{"formula": "CdLaRbO3", "sg": "P21/m", "xc": "r²SCAN", "minimum cadmium–oxygen bond distance d_min [Å]": 2.08, "minimum lanthanum–oxygen bond distance d_min [Å]": 2.38, "minimum rubidium–oxygen bond distance d_min [Å]": 2.76}
{"formula": "Mn6(PO4)4·H2O", "sg": "Cc", "xc": "r2SCAN+U", "minimum hydrogen–oxygen bond distance d_min [Å]": 0.97, "minimum phosphorus–oxygen bond distance d_min [Å]": 1.53, "minimum manganese–oxygen bond distance d_min [Å]": 2.06}
{"formula": "SnZn3Y2", "sg": "Pmm2", "xc": "r²SCAN", "distance between nearest zinc atoms [Å]": 2.47, "minimum zinc–tin bond distance d_min [Å]": 2.66, "minimum yttrium–zinc bond distance d_min [Å]": 3.03}
{"formula": "MgAu6Zn5", "sg": "Cmmm", "xc": "r²SCAN", "minimum gold–zinc bond distance d_min [Å]": 2.68, "minimum magnesium–gold bond distance d_min [Å]": 2.77}
{"formula": "TiZr2Se4", "sg": "C2/m", "xc": "r²SCAN", "minimum titanium–selenium bond distance d_min [Å]": 2.62, "minimum zirconium–selenium bond distance d_min [Å]": 2.69}
{"formula": "Ni2NbB4", "sg": "Immm", "xc": "r²SCAN", "distance between nearest boron atoms [Å]": 1.76, "minimum nickel–boron bond distance d_min [Å]": 2.06, "minimum niobium–boron bond distance d_min [Å]": 2.39}
{"formula": "AuMnAg2Br6", "sg": "R3", "xc": "r2SCAN+U+rVV10", "minimum gold–bromine bond distance d_min [Å]": 2.54, "minimum silver–bromine bond distance d_min [Å]": 2.60, "minimum manganese–bromine bond distance d_min [Å]": 2.63}
{"formula": "Zr4CS", "sg": "C2/m", "xc": "r²SCAN", "minimum zirconium–carbon bond distance d_min [Å]": 2.33, "minimum zirconium–sulfur bond distance d_min [Å]": 2.53}